First-principles data

[WC] dinickel germanide (Ni2Ge) (P6_3/mmc): density of electronic states g(E) within roughly 0.4 eV on either side of the Fermi level = 0.578 states/eV per atom